DFT results

Compound & Space group & System & Method & Remark & Isotropic HFCC of ²⁹Si [MHz] & ²⁹Si anisotropic hyperfine parameter b (with A∥ = a + 2b) [MHz] \\
\hline
diamond cubic Si & Fd-3m & interstitial Ta, charge +2, spin 3/2, about Td symmetry, nucleus: Si with 4 Si at 2.35 to 2.36 Å, 6.1 Å from the atom with the most spin, mean of 24 alike & PBEsol on HSE06 geometries & sensitive to the k-mesh; the isotropic part lacks core polarization & -1.44 & -0.38 \\
4H-carborundum & - & P_{Si}-C_{i} complex, 4H polytype, charge 0, spin 1/2, on the hexagonal site of Si, about Cs symmetry, nucleus: Si with 4 C at 1.83 to 1.89 Å, 3.62 Å from the atom with the most spin, mean of 2 alike & r²SCAN on HSE06 geometries & the isotropic part lacks core polarization & -13.7 & -1.00 \\